Simulation summary

According to r2SCAN shifted to the HSE06 gap, SrSnO3 (space group P21/m) has an onset of direct absorption at 1 per μm of 4.05 eV, a theoretical onset above band gap of 0.12 eV, an onset of direct absorption at 10 per μm of 4.81 eV, a direct absorption at 589 nm of 0.00 per μm and an efficiency of an ideal solar cell 0.5 μm thick by direct absorption of 0.0 %.